First-principles data

- amorphous MoO3 with 4.1 OH per nm² (a model of molybdenum's native oxide), reaction SiMe3(NMe2) → SiMe3* + NMe2* (SiMe3(NMe2) = (dimethylamino)trimethylsilane), 1.46 nm² cell, gas at 10 Pa: transition-state theory on HSE06-D3(BJ)//r2SCAN+rVV10 (remark: r2SCAN+rVV10 missed its lab check on sticking probabilities; a lower, reacted state exists; an electron probably moves on adsorption; one patch of a glass that a learned potential made; the adsorbed molecule is an ion; with estimated vibrations) base-10 logarithm of the unimolecular rate constant from the adsorbed state in s⁻¹ at 250 °C -0.2
- sinoite (N2OSi2), point defect C(Si): DD-RSH-CAM (remark: the host's gap may be too wide) (0/−2) defect level above the top of the valence band 6.21 eV, (0/−2) defect level below the bottom of the conduction band 1.90 eV
- wurtzite ZnO (space group P63mc), Sb on Zn's site, charge +1, atom: Sb with 4 O at 2.04 to 2.13 Å, part of the defect: PBEsol ΔSCF on r2SCAN geometries (remark: such values missed their lab check, which had only other elements; less sure, as charge may have moved towards the hole) ΔEB(Sb 3d) relative to Sb_Zn (q = +3) -1.63 eV
- the aqueous oxidation of the Ge-H bond of Ge(SiH3)2F-H (a cluster model of SiGe) by peracetic acid, 3 further explicit waters, etchant at 1 mol/L, multistep oxidation: B3LYP-D4/C-PCM (remark: this method missed its lab check; B3LYP-D4 and ωB97M-V disagree, so the saddle may be misplaced; ωB97M-V's barriers for Ge and SiGe are far above those from measured etch rates) rise in G at 25 °C evaluated between the same two points as the ωB97M-V barrier 85.1 kJ mol⁻¹
- unsupported (110) nanosheet of 10 cation layers taken from cubic rock-salt MgO (Fm-3m), 2×2 lateral supercell (A = 50 Å²), top and bottom surfaces each carrying 5 HF: one-shot HSE06 on r2SCAN+rVV10 orbitals and geometries (remark: not checked against measurements) surface formation energy (mean of both faces, relative to the crystal and free HF at 0 K) -1.63 J/m2, energy relative to the bulk rock salt (Fm-3m) phase and free HF at 0 K -251.8 meV per cation, energy of adsorption on the initially bare film, per HF (negative when energetically favoured) -2.499 eV
- aqueous species La(H2PO4)(H2O)8²⁺, tricapped trigonal prismatic, singlet, ligand bound by 1 phosphoryl O, protonated at phosphoryl O ×2; ligand, in any protonation state: phosphate: ωB97M-V/SMD//B3LYP-D4 with no outer waters Wiberg bond order from La to the ligand's phosphoryl O 0.35, lowest La–OH2 Wiberg bond index 0.23, WBI_max(La–OH₂) 0.25
- tBuNH2 adsorbed on amorphous SiO2 with 4.1 OH per nm², undissociated, 0.69 molecules/nm²: r2SCAN+rVV10 (remark: one small patch, and a learned potential made the glass; the surface is metastable, as it has a lower form; at best metastable, as a reacted form is lower in r2SCAN+rVV10) d_min(H···N) for O-H···N hydrogen bonds donated by the surface 1.45 Å, maximum adsorption-induced C–N bond length change 0.018 Å
- bare Si(100), with buckled dimers (p(2×2)) versus amorphous Al2O3 with 7.2 OH per nm², initial uptake of PH3 with no inhibitor, precursor at 10 Pa: transition-state theory on rev-vdW-DF2//r2SCAN+rVV10 (no better than guessing on published processes) (remark: this method missed its lab check on sticking probabilities; first steps on ideal surfaces, not a film's selectivity; one patch of a glass that a learned potential made; the limits are for a further step that takes 1 s or no time; the slab has a lower form; this approach missed its lab check on selectivity; uptake on bare Si may be too low) lower limit of log₁₀[r_uptake(bare Si)/r_uptake(Al2O3)] at 400 °C 6.7, lower limit of log₁₀[r_uptake(bare Si)/r_uptake(Al2O3)] at 500 °C 4.1, lower limit of log₁₀[r_uptake(bare Si)/r_uptake(Al2O3)] at 600 °C 2.1, log10 uptake rate ratio (bare Si/Al2O3, 400 °C, upper bound) 17.6, log10 uptake rate ratio (bare Si/Al2O3, 500 °C, upper bound) 16.0, log10 uptake rate ratio (bare Si/Al2O3, 600 °C, upper bound) 14.5
- polar orthorhombic (Pca21) ZrO2, (001) film at -2% biaxial strain, lowest unconstrained path found for polarization reversal in 32 formula units: r2SCAN+rVV10 volume per cation at the transition state 33.08 Å3, calculated energy gap (at the transition state) 4.43 eV
- nitrogen substituting for oxygen in amorphous indium zinc oxide with In:Zn = 5:1, at the position of a host O atom formerly bound to In (2.04 Å), In (2.11 Å) and In (2.15 Å): HSE06 (remark: a learned potential made the glass; not checked against measurements, and a related check on crystals missed; a single hole may be bound too weakly; one site in one model) (+1/0) defect level below the bottom of the conduction band 0.92 eV, (0/−1) defect level below the bottom of the conduction band 0.24 eV, (+1/0) defect level above the top of the valence band 0.83 eV, (0/−1) defect level above the top of the valence band 1.51 eV
- the gas-phase reaction [Hf(OiPr)4]2 → 2 Hf(OiPr)4: a collision-limit estimate on PBE0-D3(BJ) (remark: not checked against measurements; at the collision or kT/h limit) log10 k∞ (s⁻¹), upper bound, 400 °C 13.1
- amorphous InGaZnO4 (cooled at 3 K/ps), O atom (bonded to 2 In and 1 Ga; to 2 In, 1 Ga and 1 Zn without the defect; 3.25 Å from the defect) at interstitial H (charge -1; as a hydroxyl; nearest metals Ga at 2.4 Å, In at 2.7 Å, Ga at 2.7 Å, In at 2.9 Å and Ga at 3.2 Å): r2SCAN (remark: such values missed their lab check; a learned potential made the glass; it may ionize in a larger cell; metals trap two of the electrons, and in HSE06 such forms are almost never as stable as charge +1) electric quadrupole coupling constant C_Q of the O-17 nucleus 4.67 MHz, electric field gradient asymmetry parameter 0.73
- In-Ga-Zn oxide (amorphous, 2:2:1 metal atomic ratio), In atom (bonded to 6 O at 2.09 to 2.30 Å), quenched, defect-free, sample ID 8: r2SCAN (remark: such values missed their lab check, which had only other elements; a learned potential made the glass) nuclear quadrupole interaction constant C_Q(¹¹⁵In) -193 MHz, electric field gradient asymmetry parameter 0.17
- a-GaZnO (Ga:Zn = 1:5), O atom (bonded to 4 Zn; 3.47 Å from the defect) at an O vacancy (charge 0; the missing O was bonded to 1 Ga and 3 Zn; nearest metals Zn at 1.3 Å, Zn at 1.6 Å, Zn at 1.8 Å, Ga at 2.3 Å and Zn at 3.3 Å): r2SCAN (remark: such values missed their lab check; a learned potential made the glass) electric quadrupole coupling constant C_Q of the O-17 nucleus -3.84 MHz, electric field gradient asymmetry parameter 0.57
- cubic Pt (space group Fm-3m, No. 225), tungsten replacing platinum at the intrinsic stacking fault on the (111) plane: r2SCAN (remark: this method missed its lab check) change in fault energy per 1% of sites, estimated for a dilute random solid solution -6.0 mJ/m²
- H_S defect in a free-standing 1T-ZrS2 monolayer: rev-vdW-DF2 (remark: depends on the cell's size; not checked against measurements) E_f(q=0), references H2 gas and α-S 2.19 eV
- a-InGaO (In:Ga = 1:2), O atom (bonded to 1 In and 3 Ga; 2.81 Å from the defect) at interstitial H (charge -1; as H on metal; nearest metals Ga at 1.5 Å, Ga at 2.2 Å, Ga at 2.8 Å, Ga at 3.1 Å and Ga at 3.7 Å): r2SCAN (remark: not checked against measurements; a learned potential made the glass; usually not the lowest form at this charge; includes a lasting rearrangement of the glass; without the cell's charged background, about 0.2 eV higher per unit of positive charge; with the core hole its sign may differ) O 1s BE shift (initial state only) vs. mean O BE of the defect-free film 0.10 eV, initial-state O 1s core-level binding energy shift relative to the same atom in the defect-free structure 0.08 eV
- gas-phase reaction BCl2(NEt2) → BHCl2 + EtN=CHMe: r2SCAN-D4//PBE0-D3(BJ) (remark: not checked against measurements) one-step activation enthalpy at 298 K 233.7 kJ mol⁻¹
- SOCl2 on H-covered Ru(0001) (θ_H = 1 ML, fcc hollows), undissociated, 0.99 molecules/nm²: r2SCAN+rVV10 total Bader charge summed over the adsorbate atoms, net of nuclear charge -0.04 e, ΔΦ 0.40 eV
- the gas-phase reaction CdEt2 → CdHEt + C2H4: CCSD(T)//PBE0-D3(BJ) (remark: not checked against measurements) one-step activation enthalpy at 298 K 213.3 kJ mol⁻¹
- an extra Na atom in amorphous Si2N2O, Fermi level at mid-gap: HSE06 on r2SCAN geometries (remark: not checked against measurements; a learned potential made the glass; the guest binds to a flaw of the glass in some cells) lowest-energy charge state 1 e
- reaction dmap* → CH3N(CH3)CH2C(CH3)O* + H* on Ni(111), dmap: 1-dimethylamino-2-propoxide: r2SCAN+rVV10//rev-vdW-DF2 (remark: not checked against measurements) energy of reaction with all species adsorbed separately 0.29 eV
- dissociative attachment of a free electron to SbFCl (gas phase, products SbCl⁻ and F): B2GP-PLYP-D3(BJ)//ωB97X-D3(BJ) (remark: not checked against measurements) thermochemical threshold at 0 K 2.85 eV
- bare W(110) versus amorphous Si3N4 with 4.3 NH2 and 4.3 NH per nm², initial uptake of bis(cyclopentadienyl)dihydridomolybdenum after the inhibitor (dimethylamino)trimethylsilane (100 Pa; a layer with a one-molecule gap in each cell wherever it stays), precursor at 10 Pa: transition-state theory on rev-vdW-DF2//r2SCAN+rVV10 (no better than guessing on published processes) (remark: this method missed its lab check on sticking probabilities; first steps on ideal surfaces, not a film's selectivity; one patch of a glass that a learned potential made; the slab has a lower form; this approach missed its lab check on selectivity; uptake on W(110) may be too high) base-10 logarithm of the uptake rate on W(110) relative to Si3N4 at 150 °C 21.3, base-10 logarithm of the uptake rate on W(110) relative to Si3N4 at 250 °C 18.3, base-10 logarithm of the uptake rate on W(110) relative to Si3N4 at 350 °C 16.2
- near-interface O vacancy in a-Al2O3/β-Ga2O3(-201), 3.1 Å into the amorphous Al2O3 from interface 1, total charge +1, reaction: H in the O vacancy → the vacancy + H on a nearby anion: HISS (remark: one path at one site in one model; not checked against measurements) ETS − EFS 0.17 eV
- Ta((CH3)3CN)(CH3NCH2)(N(CH3)2)2 adsorbed on Si-terminated TaSi2(10-12): rev-vdW-DF2 d(Ta_ads–Si_surf), shortest 2.87 Å, shortest bond from adsorbate Ta to surface Ta 3.21 Å, d(C_ads–Si_surf), shortest 1.93 Å, d(N_ads–Ta_surf), shortest 2.30 Å, d(N_ads–Si_surf), shortest 1.89 Å, longest intra-adsorbate Ta-N bond length 2.38 Å
- gaseous Ga(acnac)3, acnac: 4-methylamino-3-penten-2-onato: PBE0-D3(BJ) shortest Ga-N distance, centre to ligand 2.035 Å, r_max(Ga–N), central atom to ligand 2.049 Å, shortest Ga-O distance, centre to ligand 1.971 Å, r_max(Ga–O), central atom to ligand 1.994 Å, central Ga atomic charge from intrinsic atomic orbitals 1.02 e, atoms-in-molecules (AIM) charge of the central Ga atom 1.97 e
- slab model of the orthorhombic Pca21 Hf0.5Zr0.5O2 (001) surface (free-standing, 6 cation layers), 1×2 slab, polar along c, layer-by-layer Hf/Zr ordering, each 53 Å² cell carrying 3 added F⁻ on its positive face and 3 F in place of O on its negative face: r2SCAN+rVV10 (remark: not checked against measurements; it may have no barrier to the lower form; only metastable) normalised mid-film polar displacement δ/δ_bulk along the bulk displacement direction 163 %, magnitude of the in-plane cation–anion polar displacement at the film center 0.043 Å, u_cation − u_anion at the slab center, projected on the normal pointing to the positive face 0.473 Å
- solution reaction HCl + Sn(OH)2(CH3)(OSn(OH)2(CH3)) → SnCl(OH)2(CH3) + Sn(OH)3(CH3) (solvent: water), 1 mol dm⁻³ in pure water, undissociated forms, no explicit solvent: LC-ωPBE-D3(BJ)/SMD//B3LYP-D4 (remark: checked against only a few measurements) ΔG of reaction (25 °C) -75.0 kJ mol⁻¹
- V_O + F near the interface of a-Al2O3 on bixbyite In2O3(001), 4.7 Å inside the bixbyite In2O3 layer, measured from interface 1: HSE06 (remark: one site in one model) net magnetic moment (spin only) in charge state +1 0.00 Bohr magnetons, closest-neighbor bond length of the F atom, to In, charge state +1 2.254 Å, atomic charge of F in the intrinsic atomic orbital basis, charge state +1 -0.50 e
- Mo (110), bare, reaction Mo(C6H6)2 → C12H11Mo* + H* (by C-H scission), 1.12 nm² supercell: rev-vdW-DF2//r2SCAN+rVV10 (remark: not checked against measurements; a structure isn't fully relaxed) energy of the adsorbed products relative to the separated reactants, with surface annealing -3.96 eV
- the gas-phase dissociative ionization e⁻ + CHFI → CHI + F⁺ + 2 e⁻: r2SCAN-D4//ωB97X-D3(BJ) (remark: not checked against measurements; a ground state's spin is unsure) thermochemical threshold at 0 K 22.64 eV